DFT results

We ran r2SCAN on Ge 3d core electrons in CoMn₂Ge (space group Imm2) (reference: germanium, in space group 227) and found that its binding energy from the Fermi level is 29.15 eV, its binding energy shift is -0.21 eV, its initial state part of the shift is 0.17 eV and its screening part of the shift is -0.38 eV.

We ran r2SCAN on Ir 4f core electrons in D019 Ir₃W (space group P6₃/mmc) (reference: iridium, in space group 225) and found that its binding energy from the Fermi level is 60.91 eV, its binding energy shift is 0.11 eV, its initial state part of the shift is 0.07 eV and its screening part of the shift is 0.03 eV.

When the Co 2p core level of Co2TiSi (space group Fm-3m) (reference: CoTe2, in space group 164) is calculated with r2SCAN, the binding energy from the Fermi level is 778.72 eV, the binding energy shift is 0.66 eV, the initial state part of the shift is 0.60 eV and the screening part of the shift is 0.06 eV.

We ran r2SCAN on Se 3d core electrons in Nb₃Se₄ (space group P6₃/m) (reference: 2H-NbSe2, in space group 194) and found that its binding energy from the Fermi level is 54.04 eV, its binding energy shift is 0.94 eV, its initial state part of the shift is 0.75 eV and its screening part of the shift is 0.19 eV.

When N 1s core electrons in W₃TiN₄ (space group Pm3̄m) (reference: TiN, in space group 225) is calculated with r2SCAN, the binding energy from the Fermi level is 398.25 eV, the binding energy shift is 1.08 eV, the initial state part of the shift is 1.26 eV and the screening part of the shift is -0.18 eV.

We ran r2SCAN on O 1s core electrons in RuBi₆O₁₂ (space group P1̄) (reference: IrO2, in space group 136) and found that its binding energy from the Fermi level is 528.06 eV, its binding energy shift is -1.94 eV, its initial state part of the shift is -2.06 eV and its screening part of the shift is 0.12 eV.

When the N 1s core level of Zr3AlN (space group Cmcm) (reference: TiN, in space group 225) is calculated with r2SCAN, the binding energy from the Fermi level is 396.88 eV, the binding energy shift is -0.29 eV, the initial state part of the shift is -0.31 eV and the screening part of the shift is 0.02 eV.

When Ir 4f core electrons in Ir₂Y₃Ge₃ (space group Cmcm) (reference: iridium, in space group 225) is calculated with r2SCAN, the binding energy from the Fermi level is 59.79 eV, the binding energy shift is -1.01 eV, the initial state part of the shift is -1.26 eV and the screening part of the shift is 0.25 eV.